{"formula": "monolayer AlGaSe₂Te in the α-In₂Se₃ structure (bottom to top: Se-Al-Te-Ga-Se)", "case": "initialized polar with the tetrahedrally coordinated metal underneath the octahedrally coordinated one, then relaxed", "xc": "DFT (LDA)", "remark": "not checked against measurements; rough, as the gap is nearly or fully closed; the polar form is unstable; another form is lower than the polar one", "geometric thickness (between the outermost planes of atomic centers) [Å]": 6.68, "middle-anion height above the mean metal plane [Å]": 0.340, "vertical 2D polarization (up is positive) [pC/m]": -9.84, "vacuum-to-vacuum electrostatic potential step (top minus bottom) [V]": -1.112}